DFT results

Q: What does SCAN give for a (010)-oriented monoclinic CdPb5S6 surface (C2/m) (12.3 Å thick layer)?
A: The electron affinity is 3.18 eV.

Task: estimate the LDA result for the (100) surface of Nb4W5 (I4/mmm) (4.8 Å film).
Answer: density of states within about 0.2 eV of the Fermi level 1.397 states/eV per atom